* near-interface O interstitial in the o-HfO₂(100)/a-SiO₂ stack, 1.3 Å into the amorphous SiO2 from interface 1, bonded to 1 O + 1 Si at charge 0, bonded to 1 Hf + 1 Si at charge -2: DFT-HSE06 (remark: one site in one model; a metastable level; this method missed its lab check; includes rebonding) vertical level above valence band of orthorhombic HfO2 (charge -1 to -2) 3.93 eV, lattice relaxation energy following the vertical -1 → -2 transition 2.40 eV, offset ΔQ of the potential energy minima in the configuration coordinate diagram, -1/-2 6.1 amu^½ Å